Crystal & System & Functional & Remark & Result \\
\hline
C-doped Σ5 (210)[001] symmetric tilt grain boundary in fcc Ir & interstitial impurity, 1.21 impurity atoms per nm² & PBEsol + SOC + Landauer transport & the same calculation in r2SCAN missed its lab check on pure metals' clean boundaries; may not be converged & RA_doped − RA_clean 0.011 fΩ m²; area-normalized resistance 0.508 fΩ m²; mean probability of electron backscattering at the interface 49.8 %; Landauer conductance per unit area 0.9816 ×10¹⁵ S/m² \\
C at the asymmetric 70° grain boundary (10 -6 -4 1)/(8 -6 -2 -9) in hcp Ru & lowest arrangement found, 3.97 solute atoms per nm² & PBEsol + Landauer transport & the same calculation in r2SCAN missed its lab check on pure metals' clean boundaries; the solute changed the boundary's structure & RA_doped − RA_clean 0.017 fΩ m²; area-normalized resistance 0.780 fΩ m²; mean electron reflectivity seen from the (10 $\bar{6}$ $\bar{4}$ 1) grain 52.1 %; mean electron reflectivity seen from the (8 $\bar{6}$ $\bar{2}$ $\bar{9}$) grain 57.9 %; Landauer conductance per unit area 0.7061 ×10¹⁵ S/m² \\
interstitial F at the Σ5 (210)[001] symmetric tilt grain boundary in CsCl-type NiAl & 2.73 solute atoms per nm² & r2SCAN + Landauer transport & this method missed its lab check on pure metals' clean boundaries; the solute changed the boundary's structure; may not be converged & RA_doped − RA_clean 0.39 fΩ m²; area-normalized resistance 1.21 fΩ m²; mean probability of electron backscattering at the interface 55.1 %; Landauer conductance per unit area 0.4566 ×10¹⁵ S/m² \\
bcc Mo Σ23 asymmetric GB (40.5°, (5 $\bar{1}$4 3)/($\bar{5}$ $\bar{1}$3 6)) with an interstitial O atom & site ranked 1 of 86 by stability with a machine-learned interatomic potential (1 = most stable), 0.66 solute atoms/nm² & LAK + Landauer transport & the same calculation in r2SCAN missed its lab check on pure metals' clean boundaries & RA_doped − RA_clean 0.035 fΩ m²; area-normalized resistance 1.01 fΩ m²; mean electron reflectivity seen from the (5 $\bar{1}$4 3) grain 54.6 %; mean electron reflectivity seen from the ($\bar{5}$ $\bar{1}$3 6) grain 53.9 %; Landauer conductance per unit area 0.5365 ×10¹⁵ S/m² \\
CsCl-type RuAl Σ75 (3 $\bar{4}$ 0)/(2 $\bar{1}$1 10) asymmetric grain boundary (52.2°) decorated with O interstitials & site ranked 90 of 127 by stability with a machine-learned interatomic potential (1 = most stable), 0.75 solute atoms/nm² & LAK + Landauer transport & the same calculation in r2SCAN missed its lab check on pure metals' clean boundaries & RA_doped − RA_clean 0.311 fΩ m²; area-normalized resistance 1.72 fΩ m²; mean electron reflectivity seen from the (3 $\bar{4}$ 0) grain 70.0 %; mean electron reflectivity seen from the (2 $\bar{1}$1 10) grain 70.1 %; Landauer conductance per unit area 0.4062 ×10¹⁵ S/m² \\
Cl-doped Σ5 (210)[001] symmetric tilt grain boundary in fcc Rh & substitutional solute on the Rh site, 1.24 atoms nm⁻² & r2SCAN + Landauer transport & this method missed its lab check on pure metals' clean boundaries; may not be converged & RA_doped − RA_clean 0.074 fΩ m²; area-normalized resistance 0.384 fΩ m²; mean probability of electron backscattering at the interface 47.5 %; Landauer conductance per unit area 1.237 ×10¹⁵ S/m² \\
H at the asymmetric 52.2° grain boundary (3 -4 0)/(2 -11 10) (Σ75) in fcc Cu & lowest arrangement found, 8.34 solute atoms per nm² & LAK + Landauer transport & the same calculation in r2SCAN missed its lab check on pure metals' clean boundaries; a lower structure may exist & RA_doped − RA_clean 0.222 fΩ m²; area-normalized resistance 0.424 fΩ m²; mean probability of electron backscattering at the interface 33.1 %; Landauer conductance per unit area 0.7804 ×10¹⁵ S/m² \\
substitutional S on Al sites at the Σ5 (310)[001] STGB in L1₂ Al$_3$Sc & solute coverage of 1.89 nm⁻² & LAK + Landauer transport & the same calculation in r2SCAN missed its lab check on pure metals' clean boundaries; may not be converged & RA_doped − RA_clean 0.5 fΩ m²; area-normalized resistance 2.31 fΩ m²; mean probability of electron backscattering at the interface 57.1 %; Landauer conductance per unit area 0.2476 ×10¹⁵ S/m² \\